First-principles data

compound	space group	method	result
MnPt2Cu	I4/mmm	DFT-r2SCAN	main component Vzz of the EFG tensor at Pt 12.1 ×10²¹ V/m²; asymmetry parameter η of the Pt EFG tensor 0.09
AuYBaSi3	Fmmm, no. 69	DFT-r2SCAN	main component Vzz of the EFG tensor at Au 29.7 ×10²¹ V/m²; asymmetry parameter η of the Au EFG tensor 0.52; magnitude of the Au quadrupole coupling constant 393 MHz; highest ν_NQR(Au) 205 MHz
AuGeS	Amm2	DFT-r2SCAN	main component Vzz of the EFG tensor at Au 24.9 ×10²¹ V/m²; asymmetry parameter η of the Au EFG tensor 0.03; magnitude of the Au quadrupole coupling constant 330 MHz; highest ν_NQR(Au) 165 MHz
PtPdYLa	Amm2, no. 38	DFT-r2SCAN	main component Vzz of the EFG tensor at Pt -22.7 ×10²¹ V/m²; asymmetry parameter η of the Pt EFG tensor 0.41